DFT results

vdW-DF predicts that LaAuSn (P63mc) (+2% biaxial strain in the (0001) plane, other dimensions held) has an E$_{strained}$ − E$_{unstrained}$ of 11.26 meV atom⁻¹ and an average in-plane normal stress (+ tensile, − compressive) of 2.890 GPa. r2SCAN meta-GGA predicts that Ga5P3Sb2 (R3m) (+3% biaxial strain in the (11-20) plane, other dimensions held) has an E$_{strained}$ − E$_{unstrained}$ of 20.79 meV atom⁻¹ and an average in-plane normal stress (+ tensile, − compressive) of 4.449 GPa. r²SCAN+D3(BJ) predicts that Cs$_2$NaIrCl$_6$ (No. 225) (under uniaxial strain of -0.8% in the [110] direction) has an E$_{strained}$ − E$_{unstrained}$ of 0.209 meV atom⁻¹ and a stress along the uniaxial loading direction (positive for tension) of -0.320 GPa. r2SCAN meta-GGA predicts that Sr2HfS4 (Pbam) (-1% uniaxial strain along [010]) has an E$_{strained}$ − E$_{unstrained}$ of 0.392 meV atom⁻¹ and a stress along the uniaxial loading direction (positive for tension) of -0.517 GPa. r2SCAN meta-GGA predicts that Ba$_4$Pd$_4$Te$_3$Se (No. 44) (+2% isotropic strain within the (010) plane) has an E$_{strained}$ − E$_{unstrained}$ of 9.521 meV atom⁻¹ and an average in-plane normal stress (+ tensile, − compressive) of 2.580 GPa. PET-OMat-S (machine-learned potential) predicts that B20 MnSi (No. 198) (+1.5% isotropic strain within the (001) plane) has an E$_{strained}$ − E$_{unstrained}$ of 5.561 meV atom⁻¹ and an average in-plane normal stress (+ tensile, − compressive) of 5.029 GPa. DFT-LDA predicts that B$_4$PAsSb$_2$ (No. 160) (+1% uniaxial deformation along [11$\bar{2}$0], cell otherwise fixed) has an E$_{strained}$ − E$_{unstrained}$ of 1.241 meV atom⁻¹ and a stress along the uniaxial loading direction (positive for tension) of 2.688 GPa. MACE-MPA-0 (machine-learned potential) predicts that TlSbTeO$_6$ (No. 149) (ε$_{biax}$ = +2% in the (0001) plane, all other strains zero) has an E$_{strained}$ − E$_{unstrained}$ of 9.792 meV atom⁻¹ and an average in-plane normal stress (+ tensile, − compressive) of 4.365 GPa. MACE-MPA-0 (machine-learned potential) predicts that Rb$_2$Ga$_2$SiGe (No. 187) (+3% isotropic strain within the (0001) plane) has an E$_{strained}$ − E$_{unstrained}$ of 14.98 meV atom⁻¹ and an average in-plane normal stress (+ tensile, − compressive) of 2.415 GPa. GGA-PBEsol predicts that Cu$_2$ZnSnS$_4$ (No. 82) (under uniaxial strain of +3% in the [001] direction) has an E$_{strained}$ − E$_{unstrained}$ of 2.937 meV atom⁻¹ and a stress along the uniaxial loading direction (positive for tension) of 1.671 GPa. GGA-PBEsol gives open-framework Si (Si24) (No. 63) (-0.5% isotropic strain within the (010) plane) an E$_{strained}$ − E$_{unstrained}$ of 0.607 meV atom⁻¹ and an average in-plane normal stress (+ tensile, − compressive) of -0.862 GPa. Tersoff (force field) gives Si$_5$C$_3$ (No. 160) (+2% uniaxial deformation along [0001], cell otherwise fixed) an E$_{strained}$ − E$_{unstrained}$ of 6.106 meV atom⁻¹ and a stress along the uniaxial loading direction (positive for tension) of 7.932 GPa. r2SCAN meta-GGA gives Ga$_3$AlPAs$_3$ (No. 25) (+3% isotropic strain within the (001) plane) an E$_{strained}$ − E$_{unstrained}$ of 15.04 meV atom⁻¹ and an average in-plane normal stress (+ tensile, − compressive) of 3.495 GPa. r²SCAN+D3(BJ) gives Li$_2$NaInCl$_6$ (No. 146) (-2.4% isotropic strain within the (10$\bar{1}$0) plane) an E$_{strained}$ − E$_{unstrained}$ of 4.219 meV atom⁻¹ and an average in-plane normal stress (+ tensile, − compressive) of -1.340 GPa. CHGNet 0.3.0 (machine-learned potential) predicts that Heusler ScPd$_2$Sn (No. 225) (under uniaxial strain of +3% in the [001] direction) has an E$_{strained}$ − E$_{unstrained}$ of -0.302 meV atom⁻¹ and a stress along the uniaxial loading direction (positive for tension) of -0.136 GPa. SevenNet-l3i5 (machine-learned potential) predicts that Cd$_2$Hg$_3$Te$_5$ (No. 160) (-2% isotropic strain within the (0001) plane) has an E$_{strained}$ − E$_{unstrained}$ of 5.875 meV atom⁻¹ and an average in-plane normal stress (+ tensile, − compressive) of -1.310 GPa.